Simulation summary

Calculations on WSe2:Ta (N_Ta = 10^20.6 cm⁻³, T_growth = 950 °C, anion share = 0.6) with VASP (PBEsol) yield a common logarithm of the number of holes per cubic centimeter of 20.60, an acceptor level E_A of 0.0789 eV and a supersaturation in energy terms of -0.342 eV.
Calculations on GaSe:Mg (N_Mg = 10^16.5 cm⁻³, T_growth = 900 °C, anion share = 0) with VASP (PBEsol with hybrid band edges) (remark: an upper limit) yield a common logarithm of the number of holes per cubic centimeter of 0.0000.
With VASP (PBEsol), we obtain for ZnTe:As (N_As = 10^18.3 cm⁻³, T_growth = 700 °C, anion share = 0.25) a common logarithm of the number of holes per cubic centimeter of 18.17 and a supersaturation in energy terms of -0.743 eV.
With VASP (PBEsol with hybrid band edges), we obtain for CuI:Zn (N_Zn = 10^17 cm⁻³, T_growth = 350 °C, anion share = 1) a common logarithm of the number of holes per cubic centimeter of 19.48 and an acceptor level E_A of 0.150 eV.
Calculations on SnSe, doped with 10^18.63 cm⁻³ Na, grown at 300 °C with anion share 1 with HSE (33% exact exchange) defect energies in mass action yield a common logarithm of the number of holes per cubic centimeter of 18.64, a log10 of the compensating charge density in e/cm³ of 12.79 and a supersaturation in energy terms of -0.0300 eV.
With our DFT code (r²SCAN), we obtain for GaSb–AlSb alloy (40% AlSb) doped with Be to 10^19.5 cm⁻³, grown at 450 °C, anion share 0.85 and a hydrogen partial pressure of 10^−3 bar, with a post-growth anneal at 350 °C a common logarithm of the number of holes per cubic centimeter of 19.50, a log10 of the compensating charge density in e/cm³ of 12.74, a solid solubility as log10(atoms/cm³) of 20.15 and a supersaturation in energy terms of -0.248 eV.
Calculations on WSe2-based alloy (WS2 fraction: 40%, dopant: Nb, doping level: 10^20.7/cm³, growth temp.: 1100 °C, anion share: 0.6) with VASP (PBEsol) yield a common logarithm of the number of holes per cubic centimeter of 20.70 and a supersaturation in energy terms of -0.282 eV.
With our DFT code (r²SCAN), we obtain for 900 °C-grown Ge with 10^20.44/cm³ Ga doping and 10^20.7/cm³ Sn co-doping a common logarithm of the number of holes per cubic centimeter of 20.44 and an acceptor level E_A of 0.00847 eV.
With VASP (PBEsol with hybrid band edges), we obtain for BP:Be (N_Be = 10^18.2 cm⁻³, T_growth = 1100 °C, anion share = 1) a common logarithm of the number of holes per cubic centimeter of 17.96, an acceptor level E_A of 0.0792 eV, a log10 of the compensating charge density in e/cm³ of 15.81 and a supersaturation in energy terms of -0.0426 eV.
Calculations on WS2:Nb (N_Nb = 10^20.3 cm⁻³, T_growth = 1100 °C, anion share = 0.87) with our DFT code (r²SCAN) yield a common logarithm of the number of holes per cubic centimeter of 20.30 and a supersaturation in energy terms of -0.414 eV.
With our DFT code (r²SCAN), we obtain for 4H-SiC, doped with 10^19.3 cm⁻³ Al, grown at 1600 °C with anion share 1 a common logarithm of the number of holes per cubic centimeter of 18.54, a log10 of the compensating charge density in e/cm³ of 12.98 and a supersaturation in energy terms of -0.551 eV.
Calculations on CuI:S (N_S = 10^15.1 cm⁻³, T_growth = 350 °C, anion share = 0.8) with HSE (33% exact exchange) defect energies in mass action yield a common logarithm of the number of holes per cubic centimeter of 20.27, a log10 of the compensating charge density in e/cm³ of 13.75, a solid solubility as log10(atoms/cm³) of 16.93 and a supersaturation in energy terms of -0.226 eV.
With HSE (33% exact exchange) defect energies in mass action, we obtain for SnS, doped with 10^20.3 cm⁻³ Ag, grown at 700 °C with anion share 1 a common logarithm of the number of holes per cubic centimeter of 20.30, a log10 of the compensating charge density in e/cm³ of 17.88 and a supersaturation in energy terms of 0.0230 eV.
With our DFT code (r²SCAN), we obtain for InSe-based alloy (GaSe fraction: 20%, dopant: Cd, doping level: 10^16.6/cm³, growth temp.: 500 °C, anion share: 1) a common logarithm of the number of holes per cubic centimeter of 16.56, a log10 of the compensating charge density in e/cm³ of 12.59 and a supersaturation in energy terms of -0.00969 eV.
Calculations on Si, doped with 10^20.11 cm⁻³ Ga, grown at 720 °C with VASP (PBEsol with hybrid band edges) yield a common logarithm of the number of holes per cubic centimeter of 20.10, an acceptor level E_A of 0.0431 eV and a log10 of the compensating charge density in e/cm³ of 17.84.
Calculations on ZnTe-based alloy (ZnSe fraction: 11%, dopant: P, doping level: 10^17.87/cm³, growth temp.: 1000 °C, anion share: 0.27) with VASP (PBEsol) yield a common logarithm of the number of holes per cubic centimeter of 18.37, an acceptor level E_A of 0.0515 eV, a solid solubility as log10(atoms/cm³) of 20.22 and a supersaturation in energy terms of -1.01 eV.